K3LuSi3O9 (Pmn21)
functional: DFT (r2SCAN)
distance to the next valence band: 0.00 eV

NbFeRuAl (F-43m)
functional: DFT (r2SCAN)
distance to the next valence band: 0.00 eV

SrCaMgBi2 (Cmc21)
functional: r2SCAN+rVV10
distance to the next valence band: 0.29 eV

ordered Cs0.5Rb0.5I (P4/mmm)
functional: r2SCAN+rVV10
distance to the next valence band: 0.08 eV

C2H3N (P21/c)
functional: r2SCAN+rVV10
distance to the next valence band: 0.00 eV

La3AlSe6 (Cmc21)
functional: r2SCAN+rVV10
distance to the next valence band: 0.05 eV

Cs2H2F (C2/m)
functional: r2SCAN+rVV10
distance to the next valence band: 0.44 eV

BaBeAsH (P4/nmm)
functional: DFT (r2SCAN)
distance to the next valence band: 0.00 eV